DFT results

- BN in #216, Si_B–Va_B complex, charge -2, atom: N with 3 B at 1.46 Å, 1.7 Å from the defect: DFT (r2SCAN) ground-state q_Bader(N) -2.20 e, Bader charge difference Δq of N (defective minus pristine crystal) -0.01 e